clean (111) surface of copper, surface Cu atom (bonded to H and 9 Cu, and to Si of the adsorbate; 0.1 Å above the adsorbate-free surface's top heavy atom; one of 4 alike) beside intact adsorbed trisilylamine, at a coverage of 1.14/nm² by r²SCAN on r²SCAN+rVV10 geometries => Bader charge of Cu (ground state) 0.00 e, Bader charge of Cu (with the core hole, counting its charge) 0.51 e, range of the initial-state Cu 2p3/2 shifts over the like atoms (highest less lowest) 0.08 eV